Computed values

crystal  space group  case  method  result
MnGa(BO₃)₂  #2  -  r²SCAN+U  formation energy -2.38 eV/atom
Sc₄Sb₃Se  #65  -  r2SCAN meta-GGA  magnetic moment 0.00 μB/atom
half-Heusler LiMgBi  F-43m  -  r²SCAN+rVV10 with the gap of HSE06, with independent particles  highest principal long-wave refractive index 3.17; energy of the single oscillator that stands for its dispersion 3.3 eV
BaAgO₂  #123  (101) slab  r2SCAN meta-GGA  work function 4.31 eV